r2SCAN predicts that TbPdGa2 (space group Cmcm) has a ΔHf of -0.86 eV atom⁻¹.
r2SCAN+rVV10 gives C4H7AgN2O3 (space group C2221) a ΔHf of -0.48 eV atom⁻¹.